Simulation summary

B$_{4}$MnTa [P6/mmm], neutral B vacancy, 48-site supercell by LDA -> density of states within about 0.4 eV of the Fermi level 0.322 states/eV per atom, spin polarisation near the Fermi level -6.70 %, largest spin moment on one atom 2.213 μB
AgInSe$_{2}$ [P3m1], substitutional Te on the Se site (next to 3 Ag and 1 In), substitution level 1/18 by PBEsol -> density of states within about 0.4 eV of the Fermi level 0.203 states/eV per atom
RuAuZn2 [P4/mmm], neutral Au-on-Zn antisite, 32-atom cell by PBEsol -> density of states within about 0.4 eV of the Fermi level 0.441 states/eV per atom
Ta4AlSi [P4/mcc], neutral Si vacancy, 24-atom cell by WC -> density of states within about 0.4 eV of the Fermi level 0.642 states/eV per atom
C$_{5}$Hf$_{2}$NbTa$_{2}$ [I4/mmm], neutral Nb vacancy, 50-site supercell by PBEsol -> density of states within about 0.4 eV of the Fermi level 0.238 states/eV per atom
ordered Mo$_{0.5}$W$_{0.5}$B$_{2}$ [Cm] by PBEsol -> density of states within about 0.4 eV of the Fermi level 0.287 states/eV per atom
Sr5Al6 [P-6m2], Hf substituting for Sr (14-fold site), 1 in 20 by HSE06 -> density of states within about 0.4 eV of the Fermi level 0.448 states/eV per atom
Te$_{6}$Zr$_{5}$ [P-3m1] by r2SCAN -> density of states within about 0.4 eV of the Fermi level 0.561 states/eV per atom
BaGe$_{2}$Sn$_{2}$ [I4/mmm] by PBEsol -> density of states within about 0.4 eV of the Fermi level 0.379 states/eV per atom
Ta3Au2 [I4/mmm] by PBEsol -> density of states within about 0.4 eV of the Fermi level 0.590 states/eV per atom
MgPd$_{7}$Te$_{2}$ [I4/mmm], neutral Pd self-interstitial, 30-site supercell by TM -> density of states within about 0.4 eV of the Fermi level 0.479 states/eV per atom
AgAu$_{2}$Pd$_{4}$ [P1], neutral Ag vacancy (next to 2 Ag, 2 Au and 8 Pd), 28-site supercell by PBEsol -> density of states within about 0.4 eV of the Fermi level 1.132 states/eV per atom
C$_{5}$NbSi$_{3}$Ta [P3m1] by LDA -> density of states within about 0.4 eV of the Fermi level 0.340 states/eV per atom
Cu3Ge [P63/mmc] by LDA -> density of states within about 0.4 eV of the Fermi level 0.269 states/eV per atom
CaPPd$_{2}$Si [I4mm], neutral Si vacancy, 25-site supercell by HSE06 -> density of states within about 0.4 eV of the Fermi level 0.330 states/eV per atom
ordered PtS$_{0.4}$Se$_{1.2}$Te$_{0.4}$ [Cm], neutral Pt vacancy (next to 4 Se and 2 Te), 30-site supercell by GFN1-xTB (tight binding) -> density of states within about 0.4 eV of the Fermi level 0.404 states/eV per atom
InMgZr$_{2}$ [P4/mmm], substitutional Sn on the In site, substitution level 1/8 by GAM -> density of states within about 0.4 eV of the Fermi level 0.897 states/eV per atom
NbRh [P4/mmm], substitutional Pt on the Rh site, substitution level 1/16 by HSE03 -> density of states within about 0.4 eV of the Fermi level 0.740 states/eV per atom
BIr$_{4}$Mg$_{2}$Sc$_{2}$ [I4/mmm] by HSE12 -> density of states within about 0.4 eV of the Fermi level 0.162 states/eV per atom
Mo$_{3}$S$_{6}$Se$_{2}$V [Imm2], substitutional As on the Se site, substitution level 1/4 by LDA -> density of states within about 0.4 eV of the Fermi level 0.470 states/eV per atom
H$_{3}$LiNi [R-3m] by PBEsol -> density of states within about 0.4 eV of the Fermi level 0.139 states/eV per atom
MoS$_{2}$TaTe$_{2}$, substitutional Nb on the Ta site in a sheet, substitution level 1/6 by HSE06 (remark: doubtful: the cells may differ in a second way, such as a distortion that only some of them made, so their differences needn't come from the stated change) -> density of states within about 0.4 eV of the Fermi level 0.348 states/eV per atom
TiTaWMo [F-43m], neutral Ti-on-W antisite, 32-atom cell by r2SCAN-L -> density of states within about 0.4 eV of the Fermi level 1.235 states/eV per atom
AsBaIn [Pnma], substitutional P on the As site, 25% P doping by PBEsol -> density of states within about 0.4 eV of the Fermi level 0.229 states/eV per atom